Calculated properties

Crystal, Symmetry, Functional, Wavelength of the reflectance dip [nm], dip reflectance [%]
Y6NiRh5, Cmmm, r2SCAN, 500, 34
BaSrAl, I4mm, r2SCAN, 440, 39
La4PdZn3, P4/mmm, r2SCAN, 600, 56
Ti3TaSn2C2, P3m1, r2SCAN, 580, 44
Li3Tl2, R-3m, r2SCAN, 620, 57
Ag4SF3, P2/c, r2SCAN, 670, 15
YMg2Au4Al, R-3m, r2SCAN, 510, 64
Ag5SnSe5, C2/m, r2SCAN, 670, 28
Sr2AlSi, Amm2, r2SCAN, 540, 35
Sr2RuIrIn4, Amm2, r2SCAN, 430, 43
BaMgRhZn2, P4/mmm, r2SCAN, 460, 34
SrMnSb2, P4/nmm, r²SCAN+rVV10, 540, 32
W2Ru5Ir, Amm2, r2SCAN, 690, 58
Y4Cu3Bi8, P-4m2, r²SCAN+rVV10, 560, 50
MgPt2In, P4/mmm, r2SCAN, 510, 50
Ba2LaMg9, R-3m, r2SCAN, 550, 52